AgSO4 (space group P-1), +1.5% biaxial strain in the (010) plane by AM05 => N(E) within ~0.4 eV of EF 0.317 states/eV per atom
Sc6In3PN2 (space group C2/m) by HISS => N(E) within ~0.4 eV of EF 0.306 states/eV per atom, ω_max(Γ) of the simulation cell 461.6 cm-1, energy relative to the composition-weighted average of Sc2InN and Sc2InP in their R-3m forms 34.05 meV atom⁻¹
W3Mo3Al2C4 (space group P3m1) by MS1 => N(E) within ~0.4 eV of EF 0.706 states/eV per atom
WO2 (space group I4/mmm) by r²SCAN+rVV10 => N(E) within ~0.4 eV of EF 1.283 states/eV per atom, ω_max(Γ) of the simulation cell 562.3 cm-1
Y2MnRe3Al4C2 (space group Fmmm), on the lattice of Y2MnFe3Al4C2 by PBEsol => N(E) within ~0.4 eV of EF 0.505 states/eV per atom, spin polarisation near the Fermi level -2.69 %, largest local magnetic moment (spin contribution) 0.917 Bohr magnetons
CuRh3Al4 (space group Im-3m) by r2SCAN => N(E) within ~0.4 eV of EF 0.410 states/eV per atom, ω_max(Γ) of the simulation cell 337.8 cm-1
ZrTiAu2Al2 (space group C2/m) by LDA => N(E) within ~0.4 eV of EF 0.810 states/eV per atom
Sc6Cr2InS3 (space group C2/m) by r²SCAN+rVV10 (remark: not the ground state) => N(E) within ~0.4 eV of EF 0.586 states/eV per atom, spin polarisation near the Fermi level -1.94 %, largest local magnetic moment (spin contribution) 4.122 Bohr magnetons